HfRh6Y5 in Immm, (123) slab; r²SCAN; surface energy per unit area 1.4 J m-2
N8TcTi15 in Imm2; r²SCAN; ρ_calc 5.27 g/cm3; cohesive energy of the solid 6.18 eV/atom; Fermi-level density of states 0.518 per eV per atom
Cd8Cu16MoSn7Te32 in I-42m; r²SCAN+rVV10 (remark: the magnetic order is undecided); net spin moment 0.0 μ_B/atom
Ag2GaInS4 in I-4, (110) slab; r²SCAN+rVV10; surface energy per unit area 0.9 J m-2
Ni2Ir in Cmcm, (151) surface; r²SCAN+rVV10; surface energy per unit area 2.9 J m-2
O18Ti11 in P1, (010) slab; r²SCAN; surface energy per unit area 1.2 J m-2
CrO4Ra in I41/a; HSE06; calculated Eg^dir 4.20 eV; calculated SOC-corrected band gap 4.15 eV
CdMgSe2 in P-4m2; r²SCANh; cell volume per atom 27 Å³ per atom
AgCa16O32Si7 in Cm; r²SCAN; shear modulus G 49 GPa; tensile modulus 125 GPa
O3PrV in Pnma, (121) slab; r²SCAN+rVV10 (remark: 4f levels left out); electron affinity χ from a semilocal functional 3.32 eV; semilocal IP 3.78 eV
Mo3Rh in Pm-3n, NSP calculation; r²SCAN; cell volume per atom 15 Å³ per atom
MnNi15O48Sr16 in Cm; r²SCAN+U; ρ_calc 5.34 g/cm3; signed distance to the hull of all other phases (positive above) 2 meV/atom
Co3O2(BO3) in Pbam; r²SCAN+U; ΔHf -1.7 eV/atom
MgO6Sr2W in P21/c; r²SCAN+rVV10; ΔHf -3.1 eV/atom
ISeTi in P21/m, (10-2) slab; r²SCAN+rVV10; workfunction 5.0 eV
As3PSi2Zn2 in C2, (11-1) slab; r²SCAN; surface energy per unit area 0.8 J m-2
BrCl3Pb2 in C2/m, thallium replacing lead; the study of a defect in HSE06 (with r²SCAN+rVV10's lattice and size correction); HSE06 donor charge transition level below the conduction band minimum 2.51 eV; HSE06 defect acceptor level above the VBM 1.39 eV; deepest defect level from the nearest band edge (HSE06) 1.39 eV
MgTe3Zn2 in Cc; r²SCAN+rVV10; ρ_calc 4.99 g/cm3; signed distance to the hull of all other phases (positive above) 14 meV/atom; cohesive energy of the solid 2.78 eV/atom
Ag2HgSiTe4 in I-42m; HSE06; calculated Eg^dir 0.68 eV; calculated SOC-corrected band gap 0.44 eV
Au3CsSi2 in P6/mmm; r²SCAN; bulk modulus 71 GPa
AgMg4O16Ti5 in P1; r²SCAN; bulk modulus 128 GPa
Hg2Ge2AsP3 in C2, (201) surface; the study of adsorption in HSE06+D4 (starting from r²SCAN's structures); O adsorption energy (HSE06+D4) 0.42 eV
mullite-type Bi2Fe4O9; HSE06; ΔHf -1.6 eV/atom
NbMo in Pm-3m, (001) surface; r²SCAN; surface energy per unit area 3.4 J m-2
BiS6Sc3 in P21/m; HSE06; calculated Eg^dir 2.46 eV; calculated SOC-corrected band gap 1.97 eV
Be2Te3Zn in Cc; r²SCAN; r2SCAN full-QHA average linear CTE at 300 K 9.1 ×10⁻⁶ K⁻¹; fraction of the positive contribution to thermal expansion canceled by modes with negative Grüneisen parameters at 300 K (r2SCAN) 2 %
O9Sr3W2 in C2/c; r²SCANh; calculated Eg^dir 4.17 eV; ρ_calc 7.15 g/cm3; signed distance to the hull of all other phases (positive above) 20 meV/atom
BiCdSb in P1, (101) slab; RPBE; surface energy per unit area 0.2 J m-2
NbTe3 in P21/m, (201) slab; rev-vdW-DF2; workfunction 5.0 eV
cubic N3Ta2, (111) slab; r²SCAN; surface energy per unit area 1.2 J m-2
α-MnMoO4-type CrO4V, (110) slab; r²SCAN+U; ionization energy 6.4 eV
C4NbTa3 in Cmmm; r²SCAN; cell volume per atom 11 Å³ per atom